Computed values

compound & system & method & remark & thermodynamic threshold (T = 0 K) [eV] \\
\hline
electron-impact dissociative attachment of NiCl2 gas forming NiCl and Cl⁻ & - & B2GP-PLYP-D3(BJ)//ωB97X-D3(BJ) & not checked against measurements; spin-contaminated; an electronic state is unsure & 0.77 \\
gas-phase dissociative ionization e⁻ + CF3CH=CF2 → CF3CHCF⁺ (rearranged) + F + 2 e⁻ & parent molecule: 1,1,3,3,3-pentafluoropropene & PBE0-D3(BJ)//ωB97X-D3(BJ) & - & 12.26 \\